Calculated properties

| Compound | Case | Functional | Remark | Result |
|---|---|---|---|---|
| methylated amorphous SiO2 (a model of SiOCH), with 2.8 Si-CH3 and 1.4 OH per nm² | N2H4 adsorbed on a full inhibitor layer of acetic acid (bound by AcOH + OH* → C2H3O2* + H2O; 0.7 per nm²), 1.45 nm² cell | transition-state theory on HSE06-D3(BJ)//r²SCAN+rVV10 | r2SCAN+rVV10 missed its lab check on layers' densities and losses; one patch of a glass that a learned potential made; the slab may have a lower form | log10 of the first-order rate constant for molecular desorption in s⁻¹ at 150 °C 12.6 |
| pristine TiN(100) | bis(acetylacetonato)dicarbonylruthenium adsorbed on a full inhibitor layer of aniline (bound by aniline → C6H6N* + ½ H2; 4.5 per nm²), less one molecule per cell,, A = 1.78 nm² per cell | transition-state theory on rev-vdW-DF2//r²SCAN+rVV10 | not checked against measurements; with estimated vibrations | log10 of the first-order rate constant for molecular desorption in s⁻¹ at 150 °C 12.5 |
| bare Cu(111) surface | (benzene)(1,3-cyclohexadiene)ruthenium adsorbed on a full inhibitor layer of butanethiol (bound by BuSH → C4H9S* + ½ H2; 6.1 per nm²), less one molecule per cell,, A = 1.48 nm² per cell | transition-state theory on optB88-vdW//r²SCAN+rVV10 | not checked against measurements; with estimated vibrations | log10 of the first-order rate constant for molecular desorption in s⁻¹ at 150 °C 10.0; log10 of the first-order rate constant for molecular desorption in s⁻¹ at 250 °C 11.6; log10 of the first-order rate constant for molecular desorption in s⁻¹ at 350 °C 12.6 |